Calculated properties

At the PBEsol level, the La₂RuSi (112̄0) surface (R3m, rhombohedral) (thickness t = 6.3 Å) shows a calculated VBM–CBM gap of 0.00 eV.
According to LDA, the P(In)⁰ defect in In₂Ga₂PAs₃ (P4̄m2, tetragonal) (32-atom cell, chemical potentials of the pure elements) (remark: doubtful: it includes the strain energy of another functional's geometry) has a defect formation enthalpy ΔHf of 2.26 eV.
At the PBEsol level, K4H3F (I4/mmm) shows a B0 of 18 GPa.
According to PET-OMat-S (machine-learned potential), Ti substituting for V in A15 V3As (Pm-3n) (1 in 24) has a substitution energy E_sub of 0.00 eV.
At the SevenNet-0 (machine-learned potential) level, the Mg₂Pd₄In₃ (112̄0) surface (P3̄m1, trigonal) (thickness t = 9.1 Å) shows a surface energy γ of 0.70 J/m^2.
According to rev-vdW-DF2, the P(S) defect (next to 3 Bi) in Bi₃SbS₃Te₃ (Cm, monoclinic) (1 in every 9 substituted) (remark: doubtful: it includes the strain energy of another functional's geometry) has a substitution energy E_sub of 1.65 eV.
According to LDA, F substituting for O (site 5 of 6) in MgZnSnO4 (Cm) (1 in 16) (remark: doubtful: it includes the strain energy of another functional's geometry) has a substitution energy E_sub of -0.14 eV.
At the rMS-RPBEl level, Ti₂Ta₂C₃ (C2/m, monoclinic) shows a DOS within ~0.2 eV of EF of 0.307 states/eV per atom.